Computed values

Calculations on a neutral Ga atom on In's site in (2×2) reconstruction of clean InAs(111)B (1.92 nm² simulation cell) with rev-vdW-DF2//r2SCAN+rVV10 (remark: r2SCAN+rVV10 missed its lab check) yield an energy change on moving the atom from the sixth layer to the second layer of -0.12 eV and a fourth-layer segregation energy, referenced to the sixth layer, negative if favourable of 0.08 eV. Calculations on a neutral Ca atom on Ga's site in H/GaN(000-1) (three-quarters of the surface atoms H-terminated, A = 1.05 nm² per cell) with rev-vdW-DF2//r2SCAN+rVV10 (remark: r2SCAN+rVV10 missed its lab check; may include the trapping of the dopant's carrier; the polar slab has an unscreened field) yield an energy change on moving the atom from the sixth layer to the second layer of -0.57 eV.